## Sc2Ti2N3 (R-3m, #166), double counting: following, bands: r2scan, kelvin: 600
r²SCAN+DMFT at 600 K, paramagnetic, with an assumed rate for phonons results
remark: with mostly assumed scattering
DMFT resistivity at 600 K: 77 μΩ cm
S (DMFT, 600 K): -32.9 uV/K

## LaY5Cu4(1 0 5) slab (P4/mmm, #123)
r2SCAN results
specific surface energy: 1.1 J/m^2

## monoclinic YNbO4
TASK results
theoretical band-gap energy: 4.7 eV
observed: optical gap 4.3 eV (luminescence excitation spectrum)

## MnCo5Ga6 (P4/mmm, #123)
r2SCAN results
bulk modulus: 157 GPa

## tetragonal BaO2
r²SCAN+rVV10 results
shear elastic modulus: 42 GPa
Young's modulus (Y): 107 GPa

## Mg2Zr5O12 (P-1, #2)
DD-r²SCANH with spin-orbit coupling results
smallest vertical gap relative to the band gap Eg, both from DD-r2SCANH: 0.07 eV

## RhSnS (P21/c), temperature: 600, bands: hse06
Boltzmann transport at a constant relaxation time (r²SCAN's bands fitted to HSE06's, with spin-orbit coupling) results
Seebeck coefficient S at 600 K and zero doping: 308 uV/K

## Cd2Mn3O8 (C2/m, #12), gap: HSE06, wavelength: 193, period: 100, width: 30, height: 150
an index that was given by hand results
remark: with an index that was given by hand
polarization extinction ratio (PER) of the wire grid at 193 nm: 28.3 dB
transmission of the wire grid at 193 nm: 30 %
film refractive index at 193 nm: 2.70
extinction coefficient k of the film at 193 nm: 2.38

## Ag2S(0 1 0) slab (Cmcm, #63)
r²SCAN+rVV10 results
specific surface energy: 0.5 J/m^2

## MnFe4 (Fmmm), (113) surface
r2SCAN results
specific surface energy: 2.3 J/m^2

## Heusler MgPd2Sb
anisotropic Eliashberg theory in r²SCAN results
r2SCAN superconducting critical temperature from the anisotropic Eliashberg equations: 2.9 K

## two-layer pseudowollastonite (CaSiO3)
r²SCANh, of the electrons alone, at long wavelengths results
birefringence Δn: 0.038
refraction index: 1.625
observed: refractive index 1.611 (pseudowollastonite, at 589 nm); CaSiO3 (wollastonite, P-1): size of the birefringence 0.014 (single crystal, at 589 nm)

## Rh2WO6 (P42/mnm, #136)
HSE06 results
atomic volume: 11 Å³ per atom

## cubic antiperovskite La3AlN
r2SCAN results
hyperbolic bandwidth: 0.00 eV
CIE 1976 a,b chroma: 7
lightness in CIE L*a*b* colour space: 79
red–green coordinate a*: 7
color coordinate b*: 2
plasma energy (minimum over polarisation directions): 3.36 eV

## TiTa2Mo (F-43m)
r2SCAN results
bulk modulus: 191 GPa

## Sr2SbCl (I41/amd, #141)
r2SCAN results
formation enthalpy: -1.9 eV atom⁻¹